DFT results

At the PBEsol level, Co$_2$TaAl$_3$ (Cmmm) shows an electronic density of states near the Fermi level (within about 0.2 eV) of 0.690 states/eV per atom, a Voigt–Reuss–Hill shear modulus of 64.22 GPa, an E$_{VRH}$ of 171.2 GPa, an isotropic Poisson ratio (VRH) of 0.333, a polycrystalline longitudinal elastic wave velocity v$_l$ of 5.697 km s⁻¹ and a polycrystalline shear wave velocity of 2.853 km s⁻¹. At the HSE06 level, Cd2AuZn3 (R-3m) shows an electronic density of states near the Fermi level (within about 0.2 eV) of 0.201 states/eV per atom.